Computed values

## α-cristobalite SiO$_2$(101) with 4.9 Q³ silanols/nm², Si atom (in H5HfO3Si; bonded to 3 H and O) of the adsorbed product of the step Hf-O-H* + SiH3(NiPr2) → Hf-O-SiH3* + HNiPr2 (earlier: HfCl4 binds at O-H and loses Cl as HCl, then H2O replaces the grafted group's Cl with OH, releasing HCl (three times)), 0.61 nm⁻² coverage
r2SCAN+rVV10 results
remark: the product may have lower forms
bond length Si-H: 1.48 Å
bond length Si-O: 1.63 Å
height above the adsorbate-free surface's top heavy atom: 3.8 Å

## RhF$_4$ on the (111) surface of rhodium
detailed balance with unit sticking on optB88-vdW//rev-vdW-DF2 results
remark: the same calculation in rev-vdW-DF2 missed its lab check on binding energies
log10 of the desorption rate constant in s⁻¹ (200 °C): -25.5
log10 of the desorption rate constant in s⁻¹ (300 °C): -18.0
log10 of the desorption rate constant in s⁻¹ (400 °C): -12.8